* a single Ru adatom on W(110) under 1.5% of biaxial compression: GGA-PBEsol (remark: the same calculation in r2SCAN+rVV10 missed its lab check on metal adatoms) adsorption energy from the free atom (negative if bound) -7.578 eV